rev-vdW-DF2 gives the reaction AlCpI* → AlI* + (Cp)* on Al-terminated Ni2Al3(10-11) (remark: this method puts whole depositions too far uphill) a surface reaction energy ΔE, each adsorbate in its own cell of -0.55 eV.

optB88-vdW//rev-vdW-DF2 gives the elementary step NH3* → NH2* + H* on EtCp-covered Mo(110) (2.3 EtCp nm⁻²) (1.75 nm² cell) (remark: not checked against measurements) a surface reaction energy ΔE, each adsorbate in its own cell of -1.07 eV.

rev-vdW-DF2 predicts that the reaction Rh(cyclo[CH2CHCHCHCHCH])* → Rh* + cyclo[CH2CHCHCHCHCH]* on Rh(100) (remark: this method puts whole depositions too far uphill; a bond is so stretched that an adsorbate may be little more than its pieces) has a surface reaction energy ΔE, each adsorbate in its own cell of -0.18 eV.

r²SCAN+rVV10 predicts that the etch step (*Ge)(*GeH)2Ge(NH2) + HCl(g) → (*Ge)(*GeH)GeCl(NH2) + *GeH2 (HCl breaking the Ge-Ge chain bond) on Ge(110) with a single hydrogen atom chemisorbed on each first-layer germanium atom (1.36 nm² cell) (remark: not checked against measurements) has an energy of reaction (infinitely separated reactants to product) of 0.75 eV.

rev-vdW-DF2//r²SCAN+rVV10 gives the etch step (*Ge)(*Si)(*SiH)GeH + H2O2(g) → (*Ge)(*SiH)GeH(OH) + *Si(OH) (H2O2 breaking the Ge-Si back bond) on Si0.5Ge0.5(100)-(2×1), with one H on each dimer atom (at the Ge that starts bonded to H at 1.54, Si at 2.40, Si at 2.46 and Ge at 2.44 Å, whose 2.40 Å bond breaks, 1.22 nm² cell) (remark: not checked against measurements; one random arrangement of the alloy) an energy of reaction (infinitely separated reactants to product) of -3.40 eV.

rev-vdW-DF2 gives the reaction HCOOH* → HCO* + OH* on Ir(111) precovered with 2.5 Me-amd per nm² (1.61 nm² cell, Me-amd: N,N'-dimethylacetamidinate) (remark: not checked against measurements) a surface reaction energy ΔE, each adsorbate in its own cell of 0.20 eV.

r²SCAN+rVV10//rev-vdW-DF2 gives the reaction SiFI3* → SiI3* + F* on Mo/Si-terminated tetragonal MoSi2(110) (remark: not checked against measurements) a surface reaction energy ΔE, each adsorbate in its own cell of 0.33 eV.

rev-vdW-DF2 gives the reaction Ru(C2H5)Cp(CO)2* + O* → Ru(C2H5)Cp(CO)* + CO2* on Ru(10-11) (remark: this method puts whole depositions too far uphill; a bond is so stretched that an adsorbate may be little more than its pieces) a surface reaction energy ΔE, each adsorbate in its own cell of 0.07 eV.

rev-vdW-DF2 predicts that the reaction chd* → cyclo[CH2CHCHCHCHCH]* + H* on Al/Ru-terminated RuAl(110) (chd: 1,3-cyclohexadiene) (remark: not checked against measurements) has a surface reaction energy ΔE, each adsorbate in its own cell of -0.49 eV.

RPBE//r²SCAN+rVV10 predicts that the reaction O-Sn(NMe2)3* + O3 → O-Sn(NMe2)2(NMeCH2-OOOH)* (oxidant's insertion; following O-H* + Sn(NMe2)4 → O-Sn(NMe2)3* + HNMe2; the grafted Sn is bonded to one O and one OH of the surface) on hydroxylated rutile-SnO2(110) carrying 4.7 terminal OH nm⁻² and 4.7 bridging OH nm⁻² (1.29 nm² cell) (remark: not checked against measurements; sensitive to the slab's thickness; the starting surface has a lower form) has an E_rxn (product vs. separated reactants) of -1.59 eV.

r²SCAN on r²SCAN+rVV10 geometries gives the reaction As-As + HCl → As-Cl + H-As of one molecule with one As-As bond in As2Se3 with an amorphous structure (lowest found in a search over such bonds) (remark: the same calculation in r2SCAN+rVV10 missed its lab check on reaction energies; a learned potential made the glass) a product-state energy with the free molecule plus empty glass as the zero of energy (negative = more stable) of 0.19 eV.

HSE06-D3(BJ)//r²SCAN+rVV10 gives the etch step *Zr + *OH + HI(g) → *Zr-I + H2O(g) (HI turning OH into H2O) on monoclinic ZrO2(-111), hydroxylated, with 2.3 terminal and 2.3 μ-OH and 2.3 H2O per nm² (1.33 nm² cell) (remark: not checked against measurements) a reaction energy ΔEr (free reactants → free products) of -0.81 eV, a reaction energy before product desorption (relative to isolated reactants) of -1.91 eV and a desorption energy of the gas-phase product of 1.10 eV.

RPBE//r²SCAN+rVV10 gives the reaction O-AlEt2* + H2O2 → O-AlEt(OOH)* + C2H6 (co-reactant's ligand exchange; following O-H* + AlEt3 → O-AlEt2* + C2H6; the grafted Al is bonded to one O and one OH of the surface) on α-cristobalite SiO2(101) slab with 4.9 single Si–OH groups per square nanometer of surface (1.63 nm² cell) (remark: not checked against measurements) a reaction energy after byproduct desorption, relative to the separated reactants of -1.58 eV, an E(separated products) − E(separated reactants) at the best site found of -1.86 eV and a reaction energy ΔEr before product desorption, referenced to the separated reactants of -1.06 eV.

RPBE//rev-vdW-DF2 gives CH* dissociation to C* and H* on the Al/Co termination of CoAl(110) (remark: not checked against measurements) a surface reaction energy ΔE, each adsorbate in its own cell of 0.11 eV.

r²SCAN+rVV10//rev-vdW-DF2 gives the reaction Al(N(CH3)2)(acac)* → Al(N(CH3)2)* + acac* on Al/Cu-terminated η2-CuAl(001) (axes b < c < a) (acac: acetylacetonate) (remark: this method puts whole depositions too far uphill) a surface reaction energy ΔE, each adsorbate in its own cell of 0.95 eV.

RPBE//rev-vdW-DF2 gives the bond scission of adsorbed PtHF5 that gives PtF5* and H* on platinum (111) (remark: this method puts whole depositions too far uphill) a surface reaction energy ΔE, each adsorbate in its own cell of 0.12 eV.

rev-vdW-DF2 gives cleavage of the ring–SiI2 bond in cyclo[C(CH3)(SiI2)CHCHCHCH]*, giving (MeCp)* and SiI2*, on the (021) face of ZrSi2 terminated by Si (axes c < a < b) (remark: not checked against measurements) a surface reaction energy ΔE, each adsorbate in its own cell of -0.76 eV.

r²SCAN+rVV10//rev-vdW-DF2 predicts that the surface reaction SiH3Cl(ads) → SiH3(ads) + Cl(ads) on Ni/Si-terminated NiSi(111) initially covered with PF3 at 2.6 per nm² (1.16 nm² cell) (remark: not checked against measurements; an adsorbed state may be short-lived) has a surface reaction energy ΔE, each adsorbate in its own cell of -1.64 eV.

rev-vdW-DF2//r²SCAN+rVV10 predicts that the reaction O-H* + WF6 → O-WF5* + HF (first ligand exchange) on 4H-SiC(0001) with every top Si atom capped by one OH (0.98 nm² cell) (remark: not checked against measurements; on the hexagonally stacked one of this polytype's two terraces) has a net reaction energy including product desorption, from separated reactants to separated products of 0.23 eV, an energy of the adsorbed products relative to the separated reactants, before desorption of 0.01 eV and an E_des of the gaseous product of 0.22 eV.

HSE06-D3(BJ)//r²SCAN+rVV10 gives the etch step (*As)2(*AsF)GaF → the surface without it + GaF(g) (GaF leaving; once the site has reacted with 1 F2) on pristine GaAs(110) (1.35 nm² cell) (remark: not checked against measurements; it's only for a move to another site) an energy change to the adsorbed products prior to desorption of 1.61 eV.

rev-vdW-DF2 predicts that the reaction Cu(P(CH3)3)(acac)* + O* → Cu(P(CH3)3)* + CH3C(O)2CHC(CH3)O* on Cu(111) (acac: acetylacetonate) (remark: this method puts whole depositions too far uphill) has a surface reaction energy ΔE, each adsorbate in its own cell of 0.63 eV.

r²SCAN+rVV10 predicts that the etch step (*O)(*Si)(*SiF)SiF + F2(g) → (*O)(*SiF)SiF2 + *SiF (F2 breaking the Si-Si back bond; O inserted in one of its back bonds) on Si(100)-(2×1):F with one F per dimer atom (1.18 nm² cell) (remark: not checked against measurements) has an energy of reaction (infinitely separated reactants to product) of -7.83 eV.

PBE0-D3(BJ) on r²SCAN+rVV10 geometries gives the reaction Al-O + HCl → Al-Cl + H-O of one molecule with one Al-O bond in Zr2Al2O7 with an amorphous structure (at one 2.08 Å bond picked as typical, with the attacked Al bonded to 5 O, and the leaving O to 2 Al and 2 Zr at angles of 91°, 94° and 109° to the bond) (remark: the same calculation in r2SCAN+rVV10 missed its lab check on reaction energies; a learned potential made the glass; other bonds change too; the search is unsure in glasses with a metal; the molecule falls apart with no barrier) a product-state energy with the free molecule plus empty glass as the zero of energy (negative = more stable) of 1.58 eV.

r²SCAN+rVV10//rev-vdW-DF2 gives the surface reaction CH3CHCH2_ads → CH3CCH2_ads + H_ads on HfN(100), Hf/N termination (remark: not checked against measurements) a surface reaction energy ΔE, each adsorbate in its own cell of 0.19 eV.